Relaxed structures from a DFT study of O on N's site next to interstitial O in Si3N4 (P63/m)

They can include metastable forms and reference structures, such as a clean host or a free molecule. Learned potentials proposed many of the starting structures, and made any amorphous part.

A periodic cell (N95O2Si72, charge -3), relaxed in HSE06:
169
Lattice="0 -13.173 0 11.4082 -6.5865 0 -3.8027 6.5865 11.6245" pbc="T T T"
O 8.058 -6.884 0.308
O 10.316 -6.75 0.285
Si 9.261 -8.068 0.597
N 8.62 -15.325 0.745
Si 5.382 -14.693 0.718
Si 10.041 -14.327 0.729
N 5.178 -12.972 0.73
N 8.974 -11.327 0.731
N 1.404 -11.165 0.739
Si 7.4 -10.601 0.745
Si -0.192 -10.459 0.741
N 4.901 -8.773 0.716
N 0.039 -8.739 0.737
Si 1.628 -8.096 0.724
Si 6.471 -7.701 0.656
N 1.454 -6.373 0.725
N 5.181 -4.598 0.731
Si 3.603 -3.913 0.722
N 1.006 -2.214 0.697
N 3.785 -2.191 0.723
Si 2.385 -1.162 0.717
N 7.647 -8.967 0.792
Si 9.02 -5.208 2.034
Si 4.073 -9.248 2.145
N 10.455 -17.422 2.246
Si 7.791 -15.782 2.202
N 6.211 -15.073 2.188
N 2.374 -13.374 2.172
N 10.037 -13.387 2.198
Si 5.17 -12.037 2.2
Si 9.822 -11.668 2.184
Si 2.221 -11.637 2.182
N 6.599 -11.087 2.215
N 3.814 -10.972 2.191
N 10.001 -8.595 2.154
N 2.47 -8.538 2.18
N 6.188 -6.78 2.175
Si 1.388 -5.416 2.169
Si 6.02 -5.056 2.185
N 0 -4.393 2.177
N 2.784 -4.397 2.178
Si 0.174 -2.664 2.153
N 7.544 -4.281 2.31
N 9.039 -6.316 3.537
Si 5.372 -14.682 3.644
N 8.978 -11.216 3.64
Si 7.397 -10.488 3.634
N 4.841 -8.772 3.635
N 7.607 -8.769 3.645
Si 1.637 -8.078 3.631
Si 9.191 -8.049 3.559
Si 6.231 -7.726 3.605
N 1.434 -6.357 3.629
N 5.153 -4.625 3.646
Si 3.585 -3.911 3.635
N 1.009 -2.175 3.61
N 3.786 -2.194 3.633
Si 2.405 -1.152 3.62
N 8.623 -15.291 3.656
Si 10.053 -14.315 3.653
N 5.168 -12.968 3.671
N 1.408 -11.181 3.651
Si -0.159 -10.443 3.674
N 0.048 -8.732 3.697
Si 8.998 -5.422 5.019
N -1.383 -1.939 5.044
Si 5.189 -12.017 5.126
Si 2.226 -11.649 5.096
N 3.812 -10.975 5.109
N 6.593 -10.997 5.099
Si 4.035 -9.262 5.085
N 2.457 -8.537 5.091
N -1.394 -6.781 5.109
N 6.195 -6.79 5.083
Si 1.374 -5.42 5.085
Si -1.6 -5.06 5.094
Si 6.015 -5.065 5.083
N -0.01 -4.382 5.08
N 2.772 -4.401 5.092
N 7.608 -4.383 5.105
Si 0.189 -2.66 5.057
Si 7.811 -2.667 5.086
N 6.218 -1.969 5.086
N 2.377 -0.206 5.077
N -1.007 2.2 5.094
N 8.619 -15.344 6.542
N 1.386 -11.189 6.541
N 8.972 -11.204 6.547
Si -0.205 -10.497 6.548
N 4.832 -8.769 6.546
N 7.61 -8.781 6.533
Si 1.604 -8.108 6.541
Si 9.197 -8.097 6.506
Si 6.231 -7.744 6.532
N 1.408 -6.383 6.532
N 9.024 -6.371 6.501
N 5.167 -4.629 6.538
Si 3.586 -3.912 6.545
N 1.006 -2.188 6.515
N 3.79 -2.195 6.528
Si 5.385 -1.513 6.545
Si 2.405 -1.16 6.528
N 5.219 -12.964 6.575
Si 7.384 -10.496 6.562
N 0.007 -8.779 6.557
Si -1.381 -7.743 6.551
N 3.816 -10.995 8.005
N 6.586 -10.989 8.014
Si 4.029 -9.284 8.008
N 2.442 -8.558 7.992
N -1.423 -6.799 8.001
N 6.205 -6.807 7.988
Si 1.375 -5.444 7.994
Si -1.608 -5.073 8.003
Si 6.003 -5.083 7.993
N -0.012 -4.415 7.972
N 2.775 -4.424 7.991
N 7.599 -4.404 7.991
Si 0.199 -2.701 7.97
Si 7.794 -2.681 7.989
N -1.376 -1.977 7.961
N 6.205 -2.009 7.97
N 2.352 -0.207 7.965
Si -2.422 1.149 7.97
Si 2.223 1.523 8
N -1.019 2.174 7.99
Si 5.204 -12.054 8.1
N -0.005 -8.782 9.446
N 7.622 -8.783 9.432
Si 6.229 -7.761 9.45
N 1.389 -6.4 9.439
N 5.146 -4.678 9.431
N 1.009 -2.236 9.407
N 3.754 -2.199 9.427
Si -2.197 -1.535 9.433
Si 5.369 -1.529 9.444
Si 2.366 -1.157 9.424
N -2.362 0.194 9.421
N 1.39 2.01 9.431
Si -0.199 2.673 9.442
N -2.794 4.4 9.436
Si 7.372 -10.503 9.49
N 4.822 -8.776 9.458
Si 1.601 -8.126 9.454
Si -1.395 -7.749 9.453
N -2.431 -4.615 9.452
Si 3.581 -3.918 9.459
N 5.27 0.178 9.507
N 6.119 -2.306 10.788
N 2.137 -0.22 10.823
N 3.821 -11.043 10.948
N 6.58 -10.901 10.939
Si 4.034 -9.354 10.923
N 2.44 -8.569 10.905
N -1.417 -6.791 10.897
N 6.22 -6.806 10.889
Si 1.362 -5.446 10.897
Si -1.597 -5.059 10.907
Si 6.02 -5.073 10.889
N 2.789 -4.484 10.895
N -0.002 -4.393 10.891
N 7.632 -4.444 10.885
Si 0.254 -2.666 10.915
Si 7.777 -2.72 10.87
N -1.347 -1.962 10.89
Si -2.393 1.134 10.884
Si 2.232 1.501 10.891
N -1.003 2.168 10.89
Si 5.327 0.991 11.345

A periodic cell (N95O2Si72, charge -2, net moment 1 μB), relaxed in HSE06:
169
Lattice="0 -13.173 0 11.4082 -6.5865 0 -3.8027 6.5865 11.6245" pbc="T T T"
N 8.635 -15.383 0.74
Si 10.018 -14.323 0.735
Si 2.741 -14.21 0.707
N 4.482 -13.336 0.651
N 1.369 -11.2 0.73
N 8.997 -11.153 0.726
Si -0.206 -10.5 0.726
Si 7.373 -10.493 0.73
N -0.006 -8.78 0.729
N 7.626 -8.762 0.703
N 4.814 -8.743 0.72
Si 1.595 -8.116 0.741
Si 9.217 -8.114 0.715
Si 6.233 -7.75 0.725
N 1.389 -6.391 0.737
N 9.04 -6.383 0.714
N 5.163 -4.666 0.725
Si 3.56 -4.022 0.734
O 3.673 -2.414 0.734
N 1.097 -2.145 0.718
Si 5.908 -14.323 0.788
O 6.781 -13.018 1.196
Si 5.34 -12.08 1.922
Si 0.264 -2.649 2.135
N 10.392 -17.582 2.18
Si 7.821 -15.894 2.197
N 6.196 -15.306 2.197
N 2.34 -13.385 2.207
N 10.008 -13.368 2.183
Si 2.253 -11.659 2.178
Si 9.812 -11.631 2.174
N 3.837 -11.015 2.167
N 6.544 -10.789 2.21
Si 4.044 -9.32 2.178
N 2.442 -8.571 2.19
N 10.061 -8.546 2.172
N 6.205 -6.798 2.182
Si 1.354 -5.45 2.2
Si 9.008 -5.449 2.172
Si 6.014 -5.073 2.181
N 2.791 -4.488 2.204
N 0.004 -4.381 2.184
N 7.62 -4.43 2.181
N 5.265 -12.972 3.55
N 8.636 -15.363 3.634
Si 5.389 -14.694 3.598
Si 10.031 -14.329 3.627
N 1.384 -11.197 3.632
N 8.979 -11.191 3.633
Si -0.199 -10.504 3.63
Si 7.395 -10.454 3.627
N 0.003 -8.787 3.637
N 4.816 -8.744 3.644
Si 1.602 -8.122 3.643
Si 9.226 -8.101 3.627
Si 6.229 -7.741 3.636
N 9.049 -6.377 3.633
N 5.174 -4.635 3.639
Si 3.59 -3.922 3.635
N 1.026 -2.2 3.64
N 3.791 -2.205 3.612
Si 2.409 -1.158 3.624
N 7.634 -8.742 3.667
N 1.391 -6.399 3.658
Si 5.201 -12.03 4.995
Si 2.222 -11.655 5.076
N 3.812 -10.984 5.075
N 6.588 -10.979 5.075
Si 4.017 -9.268 5.086
N 2.426 -8.561 5.111
N -1.416 -6.796 5.082
N 6.198 -6.791 5.096
Si 1.378 -5.444 5.111
Si 8.994 -5.429 5.082
Si -1.598 -5.067 5.079
Si 6.013 -5.069 5.089
N -0.002 -4.403 5.097
N 2.784 -4.423 5.094
N 7.607 -4.395 5.082
Si 0.218 -2.688 5.082
Si 7.809 -2.675 5.08
N -1.361 -1.97 5.09
N 6.221 -1.984 5.072
N 2.387 -0.21 5.087
N -1.012 2.177 5.089
N 8.623 -15.356 6.531
N 5.218 -12.962 6.495
N 1.38 -11.202 6.535
N 8.976 -11.203 6.532
Si -0.205 -10.498 6.541
Si 7.389 -10.499 6.526
N 4.813 -8.757 6.547
N 7.606 -8.78 6.547
Si 9.199 -8.109 6.535
Si -1.385 -7.744 6.534
Si 6.221 -7.743 6.544
N 9.021 -6.381 6.535
N 5.176 -4.617 6.541
Si 3.587 -3.913 6.545
N 1.021 -2.183 6.541
N 3.803 -2.196 6.53
Si 5.395 -1.514 6.518
Si 2.421 -1.156 6.534
N 0 -8.782 6.554
Si 1.594 -8.101 6.571
N 1.41 -6.379 6.576
Si 5.18 -12.02 7.956
N 3.799 -10.974 7.985
N 6.575 -10.991 7.976
Si 4.005 -9.255 8.002
N 2.422 -8.54 8.035
N -1.42 -6.794 7.978
N 6.188 -6.791 7.995
Si -1.596 -5.065 7.988
Si 6.011 -5.065 7.995
N -0.005 -4.39 7.993
N 2.784 -4.405 7.996
N 7.604 -4.397 7.977
Si 0.211 -2.678 7.995
Si 7.815 -2.681 7.987
N -1.376 -1.967 7.991
N 6.235 -1.965 7.975
N 2.394 -0.204 7.987
Si -2.422 1.155 7.99
Si 2.211 1.521 7.99
N -1.012 2.172 7.995
Si 1.382 -5.431 8.054
Si 7.378 -10.492 9.431
N 4.846 -8.783 9.444
N 7.6 -8.777 9.444
Si -1.4 -7.738 9.44
N -2.454 -4.605 9.42
N 5.184 -4.608 9.442
N 1.012 -2.16 9.442
N 3.815 -2.188 9.424
Si -2.216 -1.521 9.445
Si 5.408 -1.521 9.437
Si 2.429 -1.159 9.441
N -2.42 0.199 9.436
N 5.22 0.209 9.421
N 1.38 1.975 9.445
N -2.772 4.38 9.424
N 0 -8.774 9.498
Si 1.589 -8.058 9.511
Si 6.225 -7.734 9.452
N 1.401 -6.343 9.519
Si 3.588 -3.908 9.454
Si -0.209 2.678 9.456
N -1.511 -6.784 10.845
Si 5.191 -12.027 10.885
N 3.803 -10.993 10.893
N 6.581 -10.99 10.891
Si 4.039 -9.284 10.896
N 2.493 -8.522 10.917
N 6.184 -6.783 10.905
Si -1.628 -5.065 10.881
Si 6.014 -5.043 10.907
N -0.066 -4.359 10.868
N 2.77 -4.369 10.881
N 7.612 -4.381 10.897
Si 0.201 -2.669 10.9
N 6.258 -1.96 10.883
N -1.381 -1.945 10.898
N 2.402 -0.21 10.89
Si -2.445 1.139 10.899
Si 2.209 1.509 10.898
N -1.01 2.102 10.883
Si -3.539 3.938 10.93
Si 1.306 -5.4 11.087

A periodic cell (N95O2Si72, charge -1), relaxed in HSE06:
169
Lattice="0 -13.173 0 11.4082 -6.5865 0 -3.8027 6.5865 11.6245" pbc="T T T"
N 8.606 -15.354 0.73
Si 5.404 -14.716 0.727
Si 10.078 -14.427 0.731
Si 1.37 -13.675 0.725
N 5.207 -12.994 0.725
O 0.032 -12.798 0.727
N 8.992 -11.229 0.727
N 1.607 -10.964 0.725
Si -0.147 -10.887 0.727
Si 7.42 -10.509 0.725
N -0.006 -8.926 0.728
N 7.613 -8.796 0.723
N 4.839 -8.746 0.724
Si 1.551 -8.213 0.726
Si 9.197 -8.087 0.725
Si 6.25 -7.738 0.722
N 1.406 -6.437 0.727
N 8.862 -6.38 0.726
N 5.172 -4.686 0.726
Si 3.614 -3.933 0.727
O 3.965 -2.332 0.728
N 0.951 -2.18 0.724
N 10.349 -17.583 2.221
Si 7.819 -15.851 2.184
N 6.234 -15.141 2.187
N 10.014 -13.418 2.173
N 2.283 -13.292 2.173
Si 5.213 -12.033 2.175
Si 9.821 -11.699 2.173
Si 2.283 -11.555 2.208
N 3.881 -10.954 2.214
N 6.619 -11.023 2.173
Si 4.038 -9.234 2.184
N 2.45 -8.551 2.194
N 10.007 -8.576 2.186
N 6.201 -6.804 2.191
Si 1.389 -5.463 2.164
Si 8.959 -5.44 2.188
Si 6.01 -5.082 2.185
N 0.001 -4.426 2.173
N 2.78 -4.407 2.166
N 7.587 -4.389 2.2
Si 0.178 -2.713 2.175
N 8.62 -15.344 3.643
Si 5.384 -14.696 3.628
Si 10.029 -14.332 3.641
N 5.211 -12.971 3.633
N 8.988 -11.227 3.628
N 1.398 -11.12 3.643
Si -0.22 -10.481 3.628
Si 7.406 -10.514 3.63
N 7.602 -8.798 3.642
N 4.828 -8.75 3.649
Si 1.6 -8.112 3.636
Si 9.187 -8.113 3.635
Si 6.234 -7.744 3.643
N 1.424 -6.383 3.635
N 8.985 -6.394 3.645
N 5.164 -4.615 3.634
Si 3.58 -3.897 3.62
N 1.007 -2.188 3.61
N 3.783 -2.176 3.584
Si 2.389 -1.132 3.562
N 0.003 -8.771 3.657
Si 5.181 -12.018 5.083
Si 2.204 -11.642 5.081
N 3.803 -10.976 5.096
N 6.591 -11.006 5.082
Si 4.014 -9.259 5.093
N 2.433 -8.55 5.098
N -1.408 -6.795 5.101
N 6.199 -6.788 5.093
Si 1.383 -5.43 5.08
Si 8.984 -5.431 5.088
Si -1.587 -5.072 5.086
Si 6.009 -5.062 5.086
N 0.002 -4.391 5.08
N 2.781 -4.4 5.081
N 7.602 -4.388 5.094
Si 0.212 -2.674 5.072
Si 7.813 -2.672 5.09
N -1.375 -1.972 5.084
N 6.22 -1.976 5.083
N 2.377 -0.2 5.051
N -1.018 2.176 5.09
N 8.618 -15.342 6.546
N 5.21 -12.968 6.535
N 1.37 -11.2 6.54
N 8.982 -11.202 6.534
Si -0.215 -10.494 6.543
Si 7.395 -10.501 6.537
N 4.822 -8.76 6.546
N 7.606 -8.783 6.534
Si 1.589 -8.105 6.543
Si 9.199 -8.104 6.537
Si 6.226 -7.741 6.544
N 1.41 -6.378 6.537
N 9.016 -6.378 6.543
N 5.174 -4.615 6.542
Si 3.589 -3.907 6.535
N 1.021 -2.174 6.523
N 3.798 -2.191 6.521
Si 5.391 -1.52 6.535
Si 2.418 -1.145 6.508
N -0.004 -8.777 6.56
Si -1.385 -7.734 6.564
Si 5.181 -12.019 7.991
N 3.799 -10.976 7.99
N 6.589 -11.003 7.988
Si 4.01 -9.26 7.997
N 2.418 -8.561 7.997
N -1.425 -6.788 8.022
N 6.197 -6.793 7.994
Si 1.379 -5.43 7.99
Si -1.596 -5.057 7.994
Si 6.016 -5.07 7.993
N 0.002 -4.388 7.978
N 2.788 -4.416 7.99
N 7.605 -4.391 7.994
Si 0.214 -2.671 7.979
Si 7.815 -2.673 8
N -1.366 -1.961 7.981
N 6.226 -1.975 7.987
N 2.395 -0.202 7.97
Si -2.42 1.157 7.998
Si 2.206 1.523 7.99
N -1.024 2.189 7.999
Si 7.386 -10.482 9.45
N 4.818 -8.759 9.443
N 7.609 -8.771 9.425
N 1.41 -6.384 9.441
N -2.404 -4.533 9.431
Si 3.603 -3.927 9.445
N 1.027 -2.163 9.424
N 3.799 -2.211 9.426
Si -2.202 -1.525 9.442
Si 5.384 -1.527 9.439
Si 2.431 -1.157 9.423
N -2.379 0.204 9.443
N 5.182 0.192 9.432
N 1.361 1.971 9.443
N -0.02 -8.762 9.495
Si 1.581 -8.109 9.451
Si -1.414 -7.718 9.512
Si 6.227 -7.746 9.45
N 5.184 -4.639 9.451
Si -0.223 2.69 9.458
N -2.798 4.4 9.462
Si 5.157 -12.027 10.889
N 3.784 -10.975 10.881
N 6.547 -10.998 10.856
Si 4.016 -9.266 10.901
N 2.431 -8.554 10.893
N 6.211 -6.83 10.915
N -1.521 -6.705 10.901
Si 1.411 -5.446 10.899
Si 6.018 -5.112 10.906
Si -1.52 -4.968 10.867
N 0.078 -4.367 10.86
N 2.816 -4.436 10.901
N 7.606 -4.425 10.903
Si 7.783 -2.713 10.898
Si 0.236 -2.647 10.889
N -1.353 -1.964 10.883
N 6.204 -1.99 10.888
N 2.398 -0.218 10.878
Si -2.414 1.124 10.914
Si 2.207 1.504 10.891
N -1.023 2.18 10.912

A periodic cell (N95O2Si72, net moment 1 μB), relaxed in HSE06:
169
Lattice="0 -13.173 0 11.4082 -6.5865 0 -3.8027 6.5865 11.6245" pbc="T T T"
N 8.622 -15.357 0.728
Si 5.407 -14.712 0.726
Si 10.028 -14.344 0.728
O 0.158 -12.979 0.725
N 5.199 -12.993 0.725
N 1.421 -11.154 0.725
N 8.979 -11.218 0.726
Si -0.235 -10.519 0.726
Si 7.397 -10.508 0.725
N 0.004 -8.797 0.727
N 7.605 -8.796 0.724
N 4.826 -8.748 0.725
Si 1.591 -8.116 0.726
Si 9.191 -8.107 0.725
Si 6.24 -7.74 0.724
N 1.424 -6.39 0.726
N 8.927 -6.388 0.726
N 5.179 -4.676 0.726
Si 3.619 -3.929 0.726
O 3.959 -2.321 0.726
N 0.998 -2.245 0.725
Si 1.566 -0.632 0.725
N 10.36 -17.551 2.189
Si 7.82 -15.853 2.184
N 6.239 -15.138 2.183
N 9.995 -13.393 2.179
N 2.362 -13.33 2.187
Si 5.188 -12.033 2.174
Si 9.809 -11.673 2.178
Si 2.243 -11.601 2.229
N 3.829 -10.962 2.184
N 6.59 -11.012 2.175
Si 4.028 -9.245 2.18
N 2.429 -8.568 2.18
N 10.018 -8.579 2.181
N 6.204 -6.803 2.187
Si 1.393 -5.438 2.176
Si 8.977 -5.437 2.177
Si 6.017 -5.082 2.183
N -0.004 -4.421 2.18
N 2.787 -4.398 2.17
N 7.599 -4.392 2.188
Si 0.186 -2.716 2.186
N 8.622 -15.348 3.639
Si 5.394 -14.693 3.63
Si 10.023 -14.327 3.64
N 5.204 -12.969 3.633
N 1.375 -11.156 3.65
N 8.978 -11.214 3.63
Si -0.226 -10.482 3.636
Si 7.393 -10.507 3.63
N -0.002 -8.771 3.639
N 4.822 -8.756 3.639
N 7.604 -8.791 3.637
Si 1.594 -8.109 3.635
Si 9.193 -8.111 3.632
Si 6.23 -7.745 3.638
N 1.426 -6.382 3.63
N 9.015 -6.385 3.633
N 5.174 -4.62 3.631
Si 3.593 -3.906 3.627
N 1.014 -2.186 3.617
N 3.801 -2.19 3.599
Si 2.414 -1.154 3.595
Si 5.179 -12.02 5.086
Si 2.204 -11.653 5.092
N 3.798 -10.979 5.087
N 6.583 -11.001 5.083
Si 4.012 -9.262 5.089
N 2.428 -8.555 5.089
N -1.409 -6.792 5.093
N 6.199 -6.792 5.088
Si 1.383 -5.43 5.082
Si 8.985 -5.433 5.085
Si -1.591 -5.068 5.083
Si 6.012 -5.066 5.086
N 0 -4.392 5.08
N 2.784 -4.405 5.08
N 7.604 -4.392 5.089
Si 0.212 -2.674 5.079
Si 7.815 -2.675 5.09
N -1.375 -1.972 5.084
N 6.227 -1.972 5.084
N 2.384 -0.208 5.065
N -1.023 2.179 5.09
N 8.622 -15.347 6.543
N 5.21 -12.969 6.538
N 1.369 -11.205 6.543
N 8.977 -11.205 6.532
Si -0.214 -10.496 6.543
Si 7.391 -10.499 6.535
N -0.002 -8.78 6.549
N 4.821 -8.763 6.54
N 7.605 -8.783 6.538
Si 1.59 -8.105 6.54
Si 9.197 -8.107 6.537
Si 6.225 -7.742 6.54
N 1.409 -6.38 6.536
N 9.017 -6.38 6.54
N 5.175 -4.616 6.539
Si 3.59 -3.911 6.536
N 1.019 -2.176 6.531
N 3.801 -2.195 6.527
Si 5.393 -1.521 6.537
Si 2.421 -1.153 6.523
Si -1.383 -7.739 6.552
Si 5.181 -12.021 7.992
N 3.8 -10.979 7.991
N 6.583 -10.997 7.988
Si 4.011 -9.263 7.992
N 2.424 -8.558 7.993
N -1.418 -6.794 8.01
N 6.196 -6.791 7.991
Si 1.377 -5.432 7.989
Si -1.597 -5.066 7.983
Si 6.014 -5.067 7.99
N -0.004 -4.392 7.987
N 2.782 -4.413 7.989
N 7.606 -4.391 7.995
Si 0.211 -2.675 7.984
Si 7.817 -2.674 7.995
N -1.373 -1.968 7.987
N 6.229 -1.973 7.99
N 2.396 -0.207 7.981
Si -2.42 1.156 7.993
Si 2.209 1.518 7.993
N -1.021 2.183 7.997
Si 7.38 -10.482 9.441
N 4.82 -8.762 9.441
N 7.604 -8.771 9.44
Si 1.591 -8.106 9.447
Si 6.22 -7.74 9.443
N 1.402 -6.382 9.442
N -2.427 -4.569 9.426
N 5.175 -4.627 9.445
Si 3.591 -3.92 9.443
N 1.02 -2.17 9.434
N 3.801 -2.205 9.434
Si -2.209 -1.522 9.441
Si 5.39 -1.525 9.442
Si 2.427 -1.159 9.432
N -2.377 0.205 9.446
N 5.212 0.201 9.444
N 1.371 1.966 9.446
N -0.002 -8.776 9.477
Si -1.389 -7.74 9.48
Si -0.21 2.681 9.451
N -2.789 4.402 9.457
Si -1.559 -5.014 10.847
Si 5.174 -12.024 10.9
N 3.796 -10.979 10.891
N 6.557 -10.965 10.888
Si 4.017 -9.267 10.895
N 2.436 -8.552 10.894
N 6.192 -6.806 10.902
N -1.44 -6.743 10.888
Si 1.386 -5.446 10.9
Si 6.006 -5.086 10.898
N 0.026 -4.375 10.89
N 2.788 -4.426 10.898
N 7.601 -4.421 10.895
Si 0.225 -2.658 10.893
Si 7.792 -2.715 10.888
N -1.374 -1.981 10.896
N 6.215 -1.993 10.894
N 2.401 -0.217 10.885
Si -2.41 1.149 10.9
Si 2.214 1.504 10.894
N -1.016 2.189 10.907

A periodic cell (N95O2Si72, charge -2, net moment 1 μB), relaxed in HSE06:
169
Lattice="0 -13.173 0 11.4082 -6.5865 0 -3.8027 6.5865 11.6245" pbc="T T T"
O 10.177 -6.635 0.185
N 7.631 -8.86 0.647
N 8.626 -15.353 0.736
Si 5.396 -14.702 0.718
Si 10.032 -14.332 0.727
N 5.206 -12.977 0.72
N 8.972 -11.273 0.722
N 1.387 -11.185 0.722
Si -0.208 -10.478 0.728
Si 7.406 -10.528 0.699
N 0.022 -8.759 0.743
N 4.866 -8.783 0.729
Si 1.613 -8.106 0.726
Si 9.24 -7.999 0.69
N 1.442 -6.382 0.726
N 5.185 -4.601 0.715
Si 3.602 -3.912 0.719
N 1.006 -2.197 0.704
N 3.795 -2.193 0.719
Si 2.398 -1.163 0.714
Si 6.332 -7.729 0.772
O 8.195 -6.758 1.288
Si 8.92 -5.417 2.033
N 10.39 -17.569 2.179
Si 7.801 -15.854 2.183
N 6.225 -15.121 2.18
N 2.376 -13.382 2.169
N 10.01 -13.386 2.186
Si 5.186 -12.023 2.175
Si 2.21 -11.653 2.173
Si 9.814 -11.662 2.173
N 3.804 -10.987 2.178
N 6.592 -11.015 2.168
Si 4.039 -9.267 2.169
N 2.448 -8.558 2.182
N 10.03 -8.562 2.169
N 5.943 -6.799 2.229
Si 1.386 -5.43 2.174
Si 5.967 -5.075 2.194
N -0.001 -4.399 2.175
N 2.788 -4.407 2.177
N 7.54 -4.372 2.221
Si 0.187 -2.672 2.162
N 8.619 -15.342 3.635
Si 5.387 -14.689 3.63
Si 10.032 -14.337 3.631
N 5.204 -12.965 3.638
N 1.381 -11.205 3.635
N 8.971 -11.202 3.625
Si -0.215 -10.507 3.625
Si 7.39 -10.472 3.611
N 0.009 -8.784 3.642
N 7.586 -8.75 3.607
Si 1.601 -8.112 3.629
Si 9.183 -8.046 3.585
Si 6.175 -7.736 3.639
N 1.417 -6.382 3.63
N 9.054 -6.326 3.62
Si 3.579 -3.9 3.636
N 1.015 -2.185 3.62
N 3.792 -2.185 3.628
Si 2.406 -1.155 3.623
N 4.822 -8.818 3.655
N 5.159 -4.586 3.657
Si 5.189 -12.02 5.096
Si 2.207 -11.66 5.087
N 3.798 -10.995 5.102
N 6.589 -10.993 5.074
Si 4.011 -9.284 5.096
N 2.432 -8.561 5.088
N -1.407 -6.793 5.084
N 6.169 -6.788 5.095
Si 1.374 -5.43 5.081
Si 9 -5.422 5.061
Si -1.6 -5.066 5.074
Si 6.012 -5.059 5.087
N -0.008 -4.391 5.078
N 2.77 -4.405 5.087
N 7.604 -4.387 5.101
Si 0.193 -2.668 5.068
Si 7.812 -2.675 5.082
N -1.388 -1.959 5.058
N 6.227 -1.964 5.08
N 2.378 -0.211 5.082
N -1.012 2.198 5.095
N 8.624 -15.347 6.535
N 1.38 -11.203 6.544
N 8.979 -11.208 6.532
Si -0.203 -10.494 6.541
Si 7.393 -10.498 6.529
N 0.005 -8.778 6.546
N 4.824 -8.774 6.543
N 7.609 -8.781 6.522
Si 1.598 -8.11 6.539
Si 9.201 -8.099 6.516
Si -1.381 -7.743 6.536
Si 6.224 -7.745 6.536
N 1.41 -6.386 6.531
N 9.023 -6.373 6.529
N 5.173 -4.615 6.54
Si 3.589 -3.911 6.536
N 1.014 -2.182 6.525
N 3.799 -2.195 6.522
Si 5.393 -1.517 6.537
Si 2.416 -1.159 6.537
N 5.223 -12.964 6.553
Si 5.198 -12.035 8.042
N 3.813 -10.988 7.995
N 6.595 -10.988 7.985
Si 4.025 -9.275 8.001
N 2.437 -8.564 7.989
N -1.409 -6.797 7.989
N 6.201 -6.798 7.985
Si 1.383 -5.443 7.987
Si -1.587 -5.071 7.983
Si 6.012 -5.074 7.988
N 0.006 -4.4 7.978
N 2.781 -4.423 7.982
N 7.607 -4.397 7.991
Si 0.217 -2.682 7.985
Si 7.809 -2.677 7.987
N -1.362 -1.97 7.971
N 6.225 -1.987 7.973
N 2.385 -0.212 7.99
Si -2.413 1.157 7.983
Si 2.223 1.514 7.998
N -1.009 2.178 7.992
Si 7.423 -10.457 9.419
N 0.005 -8.79 9.444
N 4.83 -8.764 9.446
N 7.638 -8.748 9.404
Si 1.603 -8.125 9.449
Si -1.384 -7.751 9.444
Si 6.233 -7.742 9.443
N 1.401 -6.4 9.435
N 5.163 -4.663 9.431
N -2.411 -4.606 9.429
Si 3.594 -3.923 9.438
N 1.021 -2.188 9.437
N 3.79 -2.21 9.397
Si -2.18 -1.511 9.433
N -2.354 0.209 9.434
Si -0.192 2.663 9.447
N -2.788 4.405 9.438
Si 5.396 -1.548 9.45
Si 2.425 -1.162 9.456
N 5.247 0.191 9.48
N 1.393 1.965 9.451
N 6.138 -2.233 10.838
N 3.859 -11.033 10.893
N 6.624 -10.84 10.859
Si 4.043 -9.323 10.905
N 2.445 -8.58 10.898
N -1.41 -6.792 10.89
N 6.211 -6.801 10.894
Si 1.376 -5.446 10.888
Si -1.593 -5.063 10.894
Si 6.021 -5.066 10.891
N 2.788 -4.46 10.875
N 0.004 -4.397 10.888
N 7.629 -4.431 10.889
Si 0.242 -2.677 10.912
Si 7.782 -2.707 10.879
N -1.352 -1.967 10.894
N 2.383 -0.223 10.905
Si -2.398 1.143 10.894
Si 2.265 1.505 10.905
N -1.006 2.172 10.893
Si 5.405 -12.052 11.048
